evGW@r²SCAN gives LaY2Al3O9 (Cm, monoclinic) a computed bandgap of 4.79 eV.
LDA gives VMnIrRh (Pmmm, orthorhombic) (remark: without LO-TO splitting) a maximum zone-center phonon frequency (no LO-TO splitting) of 239 cm-1.
HSE06@PBE predicts that HfGeSi2O8 (P3, trigonal) ((0001) biaxial strain, ε = +0.8%) has a computed smallest direct gap of 6.445 eV.
PBEsol predicts that FeAu7 (I4/mmm, tetragonal) has a volume per atom of 16.5 Å^3/atom.
MACE-MPA-0 (machine-learned potential) gives Hf3V4N7 (C2/m) a min. optical phonon freq. at Γ (imag. as negative) of 72.27 cm-1.
PBEsol gives ZrTi2S (Cmcm, orthorhombic) (remark: without LO-TO splitting) a maximum zone-center phonon frequency (no LO-TO splitting) of 362 cm-1.
r²SCAN gives BaNiS2O8 (R-3, rhombohedral) a largest local magnetic moment (spin contribution) of 1.739 Bohr magnetons and a median energy of optical transitions of 12.47 eV.
PBEsol predicts that Cd2Ge2As3P (C2, monoclinic) has a ΔE_f of -0.07 eV/atom.
PET-OMat-S+D3(BJ) (machine-learned potential) predicts that SnGeO4 (I41/amd, tetragonal) has a volume per atom of 11.7 Å^3/atom.
PBEsol predicts that Zn4SeSTe2 (Aem2) has a bulk modulus of 60 GPa.
r²SCAN+SOC predicts that NbRuIr2 (P4/mmm) has an electronic DOS in a window of about ±0.2 eV centered on the Fermi energy of 0.641 states/eV per atom.
PET-OMAD-S (machine-learned potential) predicts that InGaSbAs (Pmm2) has a ΔE_f of -0.14 eV/atom.